First-principles data

Task: estimate the r²SCAN result for interstitial Na at the threading mixed (a+c) dislocation in ZnO (P63mc) (Burgers vector 1/3⟨11-23⟩, line along [0001], glide plane (1-100), lowest core structure found, one defect per 10.4 Å of line).
Answer: d_min(Na–X) in bulk, X = any neighboring atom, charge state +1 2.15 angstrom and Lowdin charge of Na, bulk defect in charge state +1 0.68 e

Task: estimate the r²SCAN result for Na interstitial at the perfect 1/3⟨11-20⟩(0001) screw dislocation in GaN (P63mc, #186) (Burgers vector 1/3⟨11-20⟩, line along ⟨11-20⟩, core structure: shuffle set, in the middle of a six-membered ring, one defect per 12.7 Å of line).
Answer: nearest-neighbor distance of Na at the dislocation core, charge state +1 2.07 angstrom, q_Löwdin(Na) at the dislocation core, defect charge q = +1 0.85 e, lowest-energy site to core center distance (q = +1) 1.0 angstrom and excess Voronoi cell volume in the defect-free core at its preferred segregation site (charge state +1) 2.3 %